hexagonal CaBi4Si3O13 (space group P63, No. 173) was studied in r²SCAN, where its volume equals 13.5 Å³/atom.